Calculated properties

* CaZnGa3 [I-4m2, No. 119]: r2SCAN+rVV10 elongation of the equilibrium morphology 1.07, Wulff shape flatness 1, Wulff area fraction of the main facet family 45 %, average surface energy γ_avg of the Wulff particle 1.096 J m⁻², formation energy ΔE_f for a 5 nm crystallite -0.282 eV/atom, degree of sphericity of the equilibrium crystal habit 0.95
* Ca2PaP3 [C2/m, No. 12]: r²SCAN elongation of the equilibrium morphology 1, Wulff shape flatness 1.007, Wulff area fraction of the main facet family 67 %, average surface energy γ_avg of the Wulff particle 0.72 J m⁻², formation energy ΔE_f for a 5 nm crystallite -1.322 eV/atom, degree of sphericity of the equilibrium crystal habit 0.81
* LaNi3B [Imma, No. 74]: r²SCAN elongation of the equilibrium morphology 1.17, Wulff shape flatness 1.142, Wulff area fraction of the main facet family 31 %, average surface energy γ_avg of the Wulff particle 1.62 J m⁻², formation energy ΔE_f for a 5 nm crystallite -0.248 eV/atom, degree of sphericity of the equilibrium crystal habit 0.94
* LaMo2SbO9 [C2/c, No. 15]: r²SCAN elongation of the equilibrium morphology 1.4, Wulff shape flatness 1.05, Wulff area fraction of the main facet family 31 %, average surface energy γ_avg of the Wulff particle 0.43 J m⁻², formation energy ΔE_f for a 5 nm crystallite -2.329 eV/atom, degree of sphericity of the equilibrium crystal habit 0.88
* Zn2Sn2As3N [C2, No. 5]: r2SCAN+rVV10 elongation of the equilibrium morphology 1.03, Wulff shape flatness 1.09, Wulff area fraction of the main facet family 22 %, average surface energy γ_avg of the Wulff particle 0.833 J m⁻², formation energy ΔE_f for a 5 nm crystallite 0.003 eV/atom, degree of sphericity of the equilibrium crystal habit 0.95
* SbTe [P-3m1, No. 164]: r2SCAN+rVV10 elongation of the equilibrium morphology 1, Wulff shape flatness 2.319, Wulff area fraction of the main facet family 53 %, average surface energy γ_avg of the Wulff particle 0.29 J m⁻², formation energy ΔE_f for a 5 nm crystallite -0.018 eV/atom
* Cr3Al2B2 [Cmmm]: r²SCAN elongation of the equilibrium morphology 1.06, Wulff shape flatness 1.03, Wulff area fraction of the main facet family 31 %, average surface energy γ_avg of the Wulff particle 2.21 J m⁻², formation energy ΔE_f for a 5 nm crystallite -0.144 eV/atom
* NaGdO2 [I4_1/amd, No. 141]: r²SCAN elongation of the equilibrium morphology 1, Wulff shape flatness 1.016, Wulff area fraction of the main facet family 54 %, average surface energy γ_avg of the Wulff particle 0.80 J m⁻², formation energy ΔE_f for a 5 nm crystallite -2.856 eV/atom, degree of sphericity of the equilibrium crystal habit 0.88
* ThCr2Si2-type LaCo2Si2: r²SCAN elongation of the equilibrium morphology 1, Wulff shape flatness 1.38, average surface energy γ_avg of the Wulff particle 1.51 J m⁻², formation energy ΔE_f for a 5 nm crystallite -0.453 eV/atom
* Sc5S2 [C2/c, No. 15]: r2SCAN+rVV10 elongation of the equilibrium morphology 1.08, Wulff shape flatness 1.03, Wulff area fraction of the main facet family 13 %, average surface energy γ_avg of the Wulff particle 1.328 J m⁻², formation energy ΔE_f for a 5 nm crystallite -0.938 eV/atom, degree of sphericity of the equilibrium crystal habit 0.97
* Zr3O [R-3c, No. 167]: r²SCAN elongation of the equilibrium morphology 1.07, Wulff shape flatness 1, average surface energy γ_avg of the Wulff particle 1.879 J m⁻², formation energy ΔE_f for a 5 nm crystallite -1.257 eV/atom, degree of sphericity of the equilibrium crystal habit 0.96
* HfPtAl [P-62m]: r²SCAN elongation of the equilibrium morphology 1, Wulff shape flatness 1.02, Wulff area fraction of the main facet family 48.4 %, average surface energy γ_avg of the Wulff particle 1.93 J m⁻², formation energy ΔE_f for a 5 nm crystallite -0.849 eV/atom, degree of sphericity of the equilibrium crystal habit 0.96
* Cu2CdO4 [I4_1/a, No. 88]: r2SCAN+U elongation of the equilibrium morphology 1.16, Wulff shape flatness 1, Wulff area fraction of the main facet family 32 %, average surface energy γ_avg of the Wulff particle 1.38 J m⁻², formation energy ΔE_f for a 5 nm crystallite -0.731 eV/atom
* InGaSnO5 [P2/m, No. 10]: r²SCAN elongation of the equilibrium morphology 1.13, Wulff shape flatness 1.37, Wulff area fraction of the main facet family 19 %, average surface energy γ_avg of the Wulff particle 1.26 J m⁻², formation energy ΔE_f for a 5 nm crystallite -1.785 eV/atom, degree of sphericity of the equilibrium crystal habit 0.908
* ScAlSi [Cmcm]: r²SCAN elongation of the equilibrium morphology 1.1, Wulff shape flatness 1.04, Wulff area fraction of the main facet family 49 %, average surface energy γ_avg of the Wulff particle 1.26 J m⁻², formation energy ΔE_f for a 5 nm crystallite -0.434 eV/atom, degree of sphericity of the equilibrium crystal habit 0.92
* Sc3SbTe2 [Immm, No. 71]: r2SCAN+rVV10 elongation of the equilibrium morphology 1, Wulff shape flatness 1.02, average surface energy γ_avg of the Wulff particle 0.60 J m⁻², formation energy ΔE_f for a 5 nm crystallite -1.123 eV/atom, degree of sphericity of the equilibrium crystal habit 0.82
* CaRu2O6 [P-31m, No. 162]: r²SCAN elongation of the equilibrium morphology 1, Wulff shape flatness 1.36, average surface energy γ_avg of the Wulff particle 0.942 J m⁻², formation energy ΔE_f for a 5 nm crystallite -1.558 eV/atom, degree of sphericity of the equilibrium crystal habit 0.91
* Ca3Al2O6 [I4/mmm, No. 139]: r2SCAN+rVV10 elongation of the equilibrium morphology 1, Wulff shape flatness 1.01, Wulff area fraction of the main facet family 47 %, average surface energy γ_avg of the Wulff particle 1.27 J m⁻², formation energy ΔE_f for a 5 nm crystallite -3.190 eV/atom, degree of sphericity of the equilibrium crystal habit 0.906
* Hf2Au [I4/mmm, No. 139]: r²SCAN elongation of the equilibrium morphology 1, Wulff shape flatness 1.23, Wulff area fraction of the main facet family 47 %, average surface energy γ_avg of the Wulff particle 1.874 J m⁻², formation energy ΔE_f for a 5 nm crystallite -0.161 eV/atom, degree of sphericity of the equilibrium crystal habit 0.95
* Zr2O [P312]: r2SCAN+rVV10 elongation of the equilibrium morphology 1, Wulff shape flatness 1.046, Wulff area fraction of the main facet family 37 %, average surface energy γ_avg of the Wulff particle 2.01 J m⁻², formation energy ΔE_f for a 5 nm crystallite -1.753 eV/atom, degree of sphericity of the equilibrium crystal habit 0.95
* Ca2Bi [I4/mmm]: r2SCAN+rVV10 elongation of the equilibrium morphology 1, Wulff shape flatness 1.099, Wulff area fraction of the main facet family 30 %, average surface energy γ_avg of the Wulff particle 0.69 J m⁻², formation energy ΔE_f for a 5 nm crystallite -0.757 eV/atom, degree of sphericity of the equilibrium crystal habit 0.93
* MnNi2 [I41/amd]: r²SCAN elongation of the equilibrium morphology 1, Wulff shape flatness 1.04, average surface energy γ_avg of the Wulff particle 2.20 J m⁻², formation energy ΔE_f for a 5 nm crystallite 0.006 eV/atom, degree of sphericity of the equilibrium crystal habit 0.96
* Nb4O5 [P42/nmc]: r²SCAN elongation of the equilibrium morphology 1.05, Wulff shape flatness 1, average surface energy γ_avg of the Wulff particle 1.572 J m⁻², formation energy ΔE_f for a 5 nm crystallite -2.253 eV/atom, degree of sphericity of the equilibrium crystal habit 0.90
* ScGe3 [Cmcm]: r²SCAN elongation of the equilibrium morphology 1.07, Wulff shape flatness 1.04, Wulff area fraction of the main facet family 30 %, average surface energy γ_avg of the Wulff particle 0.992 J m⁻², formation energy ΔE_f for a 5 nm crystallite -0.241 eV/atom, degree of sphericity of the equilibrium crystal habit 0.96
* Hg2ZnSe3 [Cc, No. 9]: r2SCAN+rVV10 elongation of the equilibrium morphology 1.01, Wulff shape flatness 1.01, Wulff area fraction of the main facet family 33 %, average surface energy γ_avg of the Wulff particle 0.377 J m⁻², formation energy ΔE_f for a 5 nm crystallite -0.340 eV/atom, degree of sphericity of the equilibrium crystal habit 0.90
* Co2Ir3 [R-3m, No. 166]: r²SCAN elongation of the equilibrium morphology 1, Wulff shape flatness 1.31, Wulff area fraction of the main facet family 44 %, average surface energy γ_avg of the Wulff particle 2.234 J m⁻², formation energy ΔE_f for a 5 nm crystallite 0.283 eV/atom, degree of sphericity of the equilibrium crystal habit 0.90
* NdMn2Si2 [I4/mmm, No. 139]: r²SCAN elongation of the equilibrium morphology 1, Wulff shape flatness 1.24, Wulff area fraction of the main facet family 54 %, average surface energy γ_avg of the Wulff particle 1.31 J m⁻², formation energy ΔE_f for a 5 nm crystallite -0.434 eV/atom, degree of sphericity of the equilibrium crystal habit 0.92
* LuHfN2 [R-3m]: r²SCAN elongation of the equilibrium morphology 1, Wulff shape flatness 1, Wulff area fraction of the main facet family 99 %, average surface energy γ_avg of the Wulff particle 1.529 J m⁻², formation energy ΔE_f for a 5 nm crystallite -1.853 eV/atom, degree of sphericity of the equilibrium crystal habit 0.81
* Mn2HfS6 [P-3m1, No. 164]: r2SCAN+rVV10 elongation of the equilibrium morphology 1, Wulff shape flatness 4.3, Wulff area fraction of the main facet family 48 %, average surface energy γ_avg of the Wulff particle 0.36 J m⁻², formation energy ΔE_f for a 5 nm crystallite -1.026 eV/atom, degree of sphericity of the equilibrium crystal habit 0.67
* RaSr2O3 [P-3m1, No. 164]: r²SCAN elongation of the equilibrium morphology 1.011, Wulff shape flatness 1, Wulff area fraction of the main facet family 100 %, average surface energy γ_avg of the Wulff particle 0.46 J m⁻², formation energy ΔE_f for a 5 nm crystallite -2.708 eV/atom, degree of sphericity of the equilibrium crystal habit 0.81
* pyrite-type CuSe2: r2SCAN+rVV10 elongation of the equilibrium morphology 1, Wulff shape flatness 1, average surface energy γ_avg of the Wulff particle 0.419 J m⁻², formation energy ΔE_f for a 5 nm crystallite -0.073 eV/atom
* Ti4SiC2 [Cmcm, No. 63]: r²SCAN elongation of the equilibrium morphology 1.1, Wulff shape flatness 1.017, Wulff area fraction of the main facet family 52 %, average surface energy γ_avg of the Wulff particle 2.17 J m⁻², formation energy ΔE_f for a 5 nm crystallite -0.646 eV/atom, degree of sphericity of the equilibrium crystal habit 0.89